DFT results

We ran DFT-PBEsol on Mn8ScTi3 (space group R3m, No. 160) and found that its enthalpy of formation is -0.21 eV/atom. We ran DFT-r2SCAN on La5OSi2Sn (space group I4/mcm, No. 140) and found that its ρ_calc is 5.72 g/cm³, its energy above the convex hull of competing phases is -23 meV/atom, its E_coh is 5.25 eV/atom and its DOS(E_F) is 0.62 per eV per atom. When CuMgNiO4 (space group P-1, No. 2) is calculated with r2SCAN+U, the mean atomic volume is 10.0 Å^3/atom. We ran r2SCAN+U+rVV10 on Pb4Fe3ScO4(BO3)4 (space group P-1) and found that its magnetization M is 0.18 Bohr magnetons per atom. When InMgN3Zr (space group Pm, No. 6) is calculated with DFT-r2SCAN, the mean atomic volume is 12.8 Å^3/atom. We ran DFT-r2SCAN on Li2Ti2NbN5 (space group C2/m) (no spin) and found that its calculated direct gap E_g^dir is 0.72 eV. In the lab, CoFe (wairauite, Pm-3m) shows a density of 8.23 g/cm³ (calculated from X-ray cell). We ran OFR2 on CoFe (space group P4/mmm, No. 123) and found that its ρ_calc is 8.65 g/cm³ and its DOS(E_F) is 0.88 per eV per atom. We ran r2SCAN+U+rVV10 on Nb2VO7 (space group P21/c) and found that its enthalpy of formation is -2.80 eV/atom. We ran DFT-r2SCAN on LiPt2Al (space group I4/mmm) and found that its K_0 is 172 GPa. When F7Sr2Y (space group P6_3/mmc, No. 194) is calculated with DFT-r2SCAN, the mean atomic volume is 14.7 Å^3/atom. When BOTi3 (space group Pnma, No. 62) is calculated with DFT-PBEsol, the G is 134 GPa and the E-modulus is 332 GPa. We ran r2SCAN+rVV10 on Al2Ga2In2Mn3Te12 (space group Pmm2, No. 25) and found that its largest atom-resolved magnetic moment is 4.32 Bohr magnetons, its saturation magnetization is 0.00 T and its ferromagnetic stabilization energy relative to the lowest competing magnetic order is -90 meV per magnetic atom. We ran DFT-r2SCAN on GaN5Zr3 (space group C2/m, No. 12) and found that its enthalpy of formation is -1.47 eV/atom. When IrO6YZr (space group Pca2_1, No. 29) is calculated with r2SCAN+rVV10, the largest atom-resolved magnetic moment is 0.55 Bohr magnetons, the saturation magnetization is 0.00 T and the ferromagnetic stabilization energy relative to the lowest competing magnetic order is -86 meV per magnetic atom. We ran r2SCAN+rVV10 on Nd3Sb5Ti (space group P6_3/mcm, No. 193) (remark: 4f levels left out) and found that its calculated bandgap is 0.00 eV. We ran DFT-PBEsol on the (10-10) surface of N2Nb2Zr (space group P6_3/mmc, No. 194) and found that its surface energy per unit area is 2.24 J/m².